Formula & Space group & System & Functional & Remark & PL FWHM (0 K, electron capture, initial charge -1) [eV] & Spectral width of the emission at T = 0 K (h⁺ capture, initial q = -2) [eV] \\
\hline
4H-SiC & P63mc & N on C's site next to a vacancy of Si, on the hexagonal site of C and the quasi-cubic site of Si, net spin 2 μB at charge -1 and 1 μB at charge -2 & DD-r²SCAN & such values missed their lab check & 0.36 & 0.38 \\